1. Rb₂PtSe₂ (rubidium platinum selenide) (space group Immm), biaxial ε∥ = +1.2%, (100) plane: B3LYP calculated min. direct gap 2.891 eV, strain energy 1.419 meV per atom, avg. in-plane stress (+ = tension) 0.591 GPa
2. Li₂CN₂ (space group I4/mmm): AM05 calculated min. direct gap 3.937 eV
3. KZnSO₄F (space group C2/c): HSE06 calculated min. direct gap 6.115 eV
4. Cd₅S₂Se₃ (space group I4̄m2): PBEsol calculated min. direct gap 0.640 eV
5. chalcopyrite ZnSnN₂ (space group I4̄2d), at p = 5 GPa: ωB97X calculated min. direct gap 6.071 eV
6. BaCdTe₂ (barium cadmium telluride) (space group I4̄m2): SCAN+rVV10 calculated min. direct gap 1.378 eV
7. La₃Tl₃Se₂STe₃ (space group Cm): r2SCAN calculated min. direct gap 1.975 eV
8. Ba2CdH6 (space group Fm-3m): vdW-DF3-opt2 calculated min. direct gap 1.690 eV
9. Mg₃N₂ (magnesium nitride) (space group R3̄c): DD-RSH-CAM calculated min. direct gap 2.521 eV [experimental value: Mg3N2 (anti-bixbyite, Ia-3): band gap = 2.8 eV]
10. MgZnSi₂As₄ (space group I4̄): LDA calculated min. direct gap 1.179 eV
11. CaLaAgSe₃ (calcium lanthanum silver selenide) (space group P2₁/m): HISS+SOC calculated min. direct gap 2.203 eV
12. Ca₄AsPO (space group I4mm): M05-2X calculated min. direct gap 4.678 eV
13. LiRhSe₂ (lithium rhodium selenide) (space group R3̄m): HSE06 calculated min. direct gap 1.867 eV, reciprocal of the direction-averaged inverse hole effective mass 0.930 m0, isotropic shear modulus μ (Hill approximation) 27.58 GPa, Young's modulus (Voigt–Reuss–Hill average) 71.81 GPa, C11 140.2 GPa, C12 52.20 GPa
14. BaSrCa₂P₂O (space group I4mm): HSE06 calculated min. direct gap 1.486 eV
15. CdLuNO (space group Pmma): HSE06 calculated min. direct gap 1.803 eV
16. tetragonal GeS2 (space group I-42d): LDA calculated min. direct gap 2.551 eV